First-principles data

According to DD-PBE0, Rb2KTeH [P4/mmm] (+3% uniaxial strain along [100]) has a calculated lowest direct band-gap energy E_dir of 4.184 eV.
At the RS-DDH level, Rb2ZrBr6 [Fm-3m] shows a calculated lowest direct band-gap energy E_dir of 5.032 eV.